We ran r2SCAN on SrAuTeO$_6$ [C2, no. 5] and found that its gap slope with pressure is 1.2 meV/GPa, its calculated gap slope with log volume is -0.10 eV, its calculated least direct gap slope with log volume is -0.21 eV, its log moment slope with log volume is 0.06 and its hydrostatic bulk modulus is 85.5 GPa.

We ran r2SCAN on Co$_3$Ni$_2$Pt$_4$ [C2/m, no. 12] and found that its mean Bader charge (Co) is 0.53 e, its mean Bader charge (Ni) is 0.30 e and its mean Bader charge (Pt) is -0.55 e.

When Sc$_3$NiZn$_8$ [R3m, no. 160] is calculated with r2SCAN, the states at the Fermi level per eV per atom of its element (Sc 3d) is 1.13, the states at the Fermi level per eV per atom of its element (Ni 3d) is 0.45 and the states at the Fermi level per eV per atom of its element (Zn 3d) is 0.013.

We ran r2SCAN on hexagonal ErFe6Ge6 [P6/mmm, #191] and found that its wavelength (dip in reflectance) is 450 nm and its reflectance (dip in reflectance) is 46 %.